At the PBEsol on r2SCAN+rVV10 geometries level, a free-standing (001) film of 6 cation layers cut from antipolar orthorhombic (Pbca) ZrO2 (indexed on a 10.1 × 5.3 × 5.1 Å cell, bare, doped with 2 Gd for Zr and 1 O vacancy per 53 Å² cell, dopants in the outermost cation layer) (remark: the same calculation in r2SCAN+rVV10 missed its lab check; includes a lasting rearrangement of the host; the doped film is only metastable with the dopants in the middle; includes a rearrangement of a face with the dopants in the middle) shows an energy change on dopant segregation from the film center (negative if energetically preferred) of -0.537 eV per Gd.